Al2Ti2W (P4/mbm); r2SCAN; N(E) within ~0.2 eV of EF: 0.667 states/eV per atom; isotropic shear modulus μ (Hill approximation): 74.76 GPa; polycrystalline Young's modulus (Hill): 192.7 GPa; elastic stiffness constant C11: 227.0 GPa; elastic stiffness constant C12: 157.8 GPa; elastic stiffness constant C13: 113.1 GPa